With transition-state theory on optB88-vdW//r2SCAN+rVV10, we obtain for the reaction O-H* + MoO2Cl2 → O-MoO2Cl* + HCl at a full inhibitor layer of 2,2,6,6-tetramethyl-3,5-heptanedione (enol) (bound by Hthd + OH* → C11H19O2* + H2O; 1.4 per nm²) on a-SiO2 slab with 4.1 surface OH per nm² (at a gas pressure of 10 Pa, in a 1.45 nm² simulation cell) (remark: not checked against measurements; one patch of a glass that a learned potential made; the reference layer relaxed to a lower form; the slab has a lower form; with estimated vibrations) a log10 of the site-normalized net reaction rate in s⁻¹ at 250 °C, with competing channels neglected of -1.4, a log10 of the site-normalized net reaction rate in s⁻¹ at 400 °C, with competing channels neglected of -1.2 and a log10 of the site-normalized net reaction rate in s⁻¹ at 550 °C, with competing channels neglected of -1.1.

With transition-state theory on optB88-vdW//r2SCAN+rVV10, we obtain for the reaction C3H7Cl2Si* + H2O → C3H8Cl2OSi + H* at a full inhibitor layer of trichloro(propyl)silane (bound by Si(nPr)Cl3 + H* → SiC3H7Cl2* + HCl; 2.6 per nm²) on amorphous Si3N4 with 4.3 NH2 and 4.3 NH per nm² (1.16 nm² cell, gas at 10 Pa) (remark: r2SCAN+rVV10 missed its lab check on layers' densities and losses; a higher saddle may lie on the way; its edge-sharing tetrahedra may be unusually reactive; one patch of a glass that a learned potential made; the loss may only thin the layer; the slab has a lower form) a log10 of the site-normalized net reaction rate in s⁻¹ at 150 °C, with competing channels neglected of -8.8, a log10 of the site-normalized net reaction rate in s⁻¹ at 250 °C, with competing channels neglected of -7.0, a log10 of the site-normalized net reaction rate in s⁻¹ at 350 °C, with competing channels neglected of -5.8 and a log10 of the site-normalized net reaction rate in s⁻¹ at 450 °C, with competing channels neglected of -4.9.